First-principles data

crystal & case & theory & result \\
\hline
hydroxylated ZrO$_{2}$ (monoclinic) ($\bar{1}$11), 4.5 bridging OH/nm^2 & reaction O-Zr(C5H5)(NMe2)2* + OH → O-Zr(C5H5)(NMe2)(OH)* + NMe2 (ligand's substitution by a radical; following O-H* + ZrCp(NMe2)3 → O-Zr(C5H5)(NMe2)2* + HNMe2; the grafted Zr is bonded to two O of the surface), 1.33 nm² cell & r2SCAN+rVV10 & Zr-O bond length of the newly formed bond in the product 2.13 angstrom \\
α-cristobalite SiO$_{2}$(101) with a single-silanol density of 4.9 nm⁻² & reaction Zr-O-H* + ZrCl4 → Zr-O-ZrCl3* + HCl (next cycle's ligand exchange; following O-H* + ZrCl4 → O-ZrCl3* + HCl and then O-ZrCl3* + H2O → O-ZrCl2(OH)* + HCl and then O-ZrCl2(OH)* + H2O → O-ZrCl(OH)2* + HCl and then O-ZrCl(OH)2* + H2O → O-Zr(OH)3* + HCl; the grafted Zr is bonded to one O and one OH of the surface), 1.63 nm² cell & r2SCAN+rVV10 & length of the newly formed Zr–O bond in the product 1.91 angstrom \\